When the bond-breaking step that turns adsorbed CH₃C(CH₂)CH₃ into adsorbed CH₃C(CH)CH₃ plus hydrogen adatom on Al/Ru-terminated RuAl(110) is calculated with harmonic transition-state theory on RPBE//rev-vdW-DF2, the log10 k_fwd (s⁻¹) at 200 °C is 10.5, the log10 k_fwd (s⁻¹) at 300 °C is 11.0, the log10 k_fwd (s⁻¹) at 400 °C is 11.3, the log10 of the reverse rate coefficient in s⁻¹ per surface site at 300 °C, for unit coverages of the reacting species is 9.3 and the log10 of the reactive sticking probability at 300 °C is -5.1. When Cd migration by the vacancy mechanism in WC (space group P-6m2) (on W's site, paired with a vacancy of W) is calculated with DFT (r2SCAN) (remark: not checked against measurements), the vacancy–solute binding energy, positive for attraction is 1.00 eV. When a Si dangling bond (backed by two Si and one Ge, a centre of the Pb family) near the interface of SiO₂ layer on Si₀.₅Ge₀.₅(001) strained to match silicon in-plane (0.9 Å into the Si0.5Ge0.5 from interface 1, total charge 0, reaction: Si-Cl + H2O → Si-OH + HCl) is calculated with r2SCAN + transition-state theory with a kT/h prefactor (remark: one path at one site in one model; not checked against measurements), the log10(kf/s⁻¹) with zero-point energy correction at 125 °C is 4.8, the log10(kf/s⁻¹) with zero-point energy correction at 400 °C is 8.4, the log10 of the ZPE-corrected reverse rate constant in s⁻¹ at 125 °C is 9.2 and the log10 of the ZPE-corrected reverse rate constant in s⁻¹ at 400 °C is 11.0. When an In atom (bonded to 5 O; 3.76 Å from the defect) at an O vacancy holding one H (charge -1; as H on metal; the missing O was bonded to 2 In and 2 Zn; nearest metals In at 2.0 Å, Zn at 2.0 Å, In at 2.1 Å, Zn at 2.3 Å and Ga at 3.4 Å) in amorphous InGaZnO_x (In/Ga/Zn molar ratio 2/1/2) is calculated with HSE06 on r2SCAN geometries (remark: such values missed their lab check, which had only other elements; a learned potential made the glass; it may ionize in a larger cell; metals trap two of the electrons, and in HSE06 such forms are almost never as stable as charge +1), the C_Q(¹¹⁵In) is 342 MHz. We ran RPBE on rescaled r2SCAN geometries on a suspended (101)-oriented film, 0.33 nm in thickness, of diplatinum silicide (space group #139) (atomic layers: 3, termination: Pt on Si (both faces), unrelaxed first interlayer spacing: 0.82 Å, temperature: 300 K, current direction: [010]) (remark: not checked against measurements) and found that its ballistic electrical conductance per unit width with a rigid -0.2 eV shift of the Fermi level is 4.54 G₀/nm, its ballistic electrical conductance per unit width with a rigid -0.1 eV shift of the Fermi level is 4.66 G₀/nm, its ballistic electrical conductance per unit width with a rigid +0.1 eV shift of the Fermi level is 3.20 G₀/nm and its ballistic electrical conductance per unit width with a rigid +0.2 eV shift of the Fermi level is 2.56 G₀/nm. When an ordered monolayer of the thiol C6HF5S (R-SH → RS* + ½ H2, R = pentafluorophenyl) on (111) face of bare iridium (2-molecule cell, 3.14 molecules/nm²) is calculated with r2SCAN+rVV10 on rev-vdW-DF2 geometries (remark: not checked against measurements; a thicker slab probably binds a little more strongly; a ring has leant over, and binds through its carbons), the ΔE_rxn per molecule (vs uncoated surface + gas, negative if favourable) is -2.29 eV. We ran r2SCAN molecular dynamics on one impact of a neutral 5 eV O atom on Si₃N₄ (amorphous, rearranged, with NH₂ and NH) (normal incidence, impact line 1.12 Å from a N atom 4.2 Å below the top and 0.41 Å from a Si atom 5.2 Å below the top, slab at 0 K) (remark: not checked against measurements; one trajectory, not a mean; a learned potential made the glass) and found that its relaxed O depth below the highest host atom (negative above), for the O that stays is 4.0 angstrom, its number of original slab bonds still broken between the remaining atoms after relaxation is 1 and its bond formation count in the slab between the remaining atoms, after relaxing is 0.00. When an In atom (bonded to 5 O at 2.07 to 2.34 Å) in amorphous InZnO_x (In/Zn = 2/1) (no defects, quench #6) is calculated with LAK on r2SCAN geometries (remark: such values missed their lab check, which had only other elements; a learned potential made the glass), the C_Q(¹¹⁵In) is 165 MHz. We ran rev-vdW-DF2 on the band of the Ga-O stretch of O bonded to Ga and Si (mixed with the symmetric Si-C stretch of CH3 bonded to Si; Si-O stretch of O bonded to Ga and Si; one mode per cell) at the reacting site before the step O-H* + O-SiMe2(NMe2)* → (O)2SiMe2* + HNMe2 (earlier: SiMe2(NMe2)2 binds at O-H and loses NMe2 as HNMe2) on amorphous InGaZnO4 with 6.9 OH per nm² (1.2 nm² cell) (remark: not checked against measurements; one small patch, and a learned potential made the glass) and found that its per-cell infrared absorption intensity for light polarized normal to the surface is 0.9 km/mol. We ran DFT (r2SCAN) on Si on Ge's site in α-quartz GeO2 (space group P3121) (charge 0, C2 symmetry, local vibrational mode: the 10th highest of 10, in a phonon gap) and found that its kinetic energy distribution (KED) fraction for the more strongly contributing of 2 O atoms located 1.62 Å from the defect Si is 0.17, its kinetic energy distribution (KED) fraction for the more strongly contributing of 2 O atoms located 1.63 Å from the defect Si is 0.15, its fraction of the mode's kinetic energy localized on the defect's Si atom is 0.14, its fraction of the mode's kinetic energy on an O atom 1.62 Å from the defect's Si (smaller fraction of 2 such atoms) is 0.14, its fraction of the mode's kinetic energy on an O atom 1.63 Å from the defect's Si (smaller fraction of 2 such atoms) is 0.14 and its mode kinetic energy fraction on the top contributor of 4 nearby Ge atoms is 0.04. When a pair made of a carbon-on-arsenic substitution and arsenic on the gallium site in gallium(III) arsenide (in the q = -1 charge state) is calculated with DFT (r2SCAN) (remark: such values missed their lab check; one k-point can split like atoms by about 0.3 eV), the initial-state chemical shift of the arsenic 3d binding energy for one atom 1.0 Å from the centre of the defect, referenced to the perfect lattice is 0.70 eV, the initial-state chemical shift of the arsenic 3d binding energy for one atom 3.2 Å from the centre of the defect, referenced to the perfect lattice is 0.02 eV, the ΔEB(As 3d) relative to the perfect crystal (initial state, mean of 2 atoms 3.4 Å from the defect centre) is -0.29 eV, the ΔEB(As 3d) relative to the perfect crystal (initial state, mean of 5 atoms 4.0 Å from the defect centre) is -0.23 eV and the ΔEB(As 3d) relative to the perfect crystal (initial state, mean of 3 atoms 4.7 Å from the defect centre) is -0.24 eV. We ran DFT (PBEsol) on anti-site disordering in Al₂La (space group #227) (LRO parameter 0.01, ordered = 1, random = 0) (remark: the lattice partly rebuilt itself on relaxing; a cell changed shape, which a film might not allow; not fully relaxed) and found that its rms displacement u_rms of atoms from their lattice sites is 1.34 angstrom and its largest principal strain against the perfect crystal at equal volume, in any cell, uncertain by up to 2 points is 7.7 %. We ran optB88-vdW//rev-vdW-DF2 on the reaction Co(acac)3* → Co(acac)2* + acac* on Si-terminated CoSi2(111) precovered with 6.1 H per nm² (1.49 nm² cell, acac: acetylacetonate) (remark: the same calculation in rev-vdW-DF2 missed its lab check on clean surfaces' barriers; DFT didn't follow the whole path; the clean surface's value is doubtful) and found that its ETS(covered) − ETS(clean), both relative to the gas phase is 0.38 eV. We ran HSE06 ΔSCF on r2SCAN+rVV10 geometries on a surface O atom (bonded to Al, and to W of the adsorbate; 0.5 Å above the adsorbate-free surface's top heavy atom) beside the adsorbed product of the step WF5* → WF4* + F* (earlier: WF6 dissociates at its bond to F) on clean α-Al₂O₃(0001) surface (adsorbed at a surface density of 0.73 × 10¹⁴ per cm²) (remark: its lab check passed, but had no case like this; the product may have lower forms; less sure, as electrons probably drifted into a level that the hole pulls down) and found that its O 1s core-level binding energy (CLBE, from the surface's pre-adsorption vacuum level, aligned to one measured peak) is 537.56 eV and its O 1s core-level shift with respect to the substrate line is 2.33 eV. When an In atom (bonded to 6 O; 3.60 Å from the defect) at an O vacancy (charge 0; the missing O was bonded to 1 In and 2 Ga; nearest metals Ga at 1.1 Å, Ga at 1.7 Å, In at 2.6 Å, In at 3.0 Å and Zn at 3.3 Å) in amorphous InGaZnO_x (In/Ga/Zn molar ratio 2/1/1) is calculated with DFT (r2SCAN) (remark: such values missed their lab check, which had only other elements; a learned potential made the glass), the C_Q(¹¹⁵In) is -168 MHz and the asymmetry parameter of the nuclear quadrupole interaction is 0.75. When a pair made of the carbon interstitial and a substitutional zinc impurity in silicon (total magnetic moment 0 μB for q = 0 and 1 μB for q = -1, metastable configuration at q = 0) is calculated with DD-r2SCAN (remark: the same atoms are lower as another defect), the (-1/0) thermodynamic transition level above the valence band edge is 0.51 eV and the (-1/0) thermodynamic transition level below the conduction band edge is 0.64 eV.